Calculated properties

Formula, Case, Method, Remark, Work function of the uncoated surface [eV]
bare Cu(100) surface, "ordered monolayer of the sulfonic acid C18H38O3S (R-SO3H → RSO3* + ½ H2, R = octadecyl), coverage 4.51 molecules nm⁻², 2 per surface cell", optB88-vdW on rev-vdW-DF2 geometries, not checked against measurements; noisy by about 0.05 eV, 4.83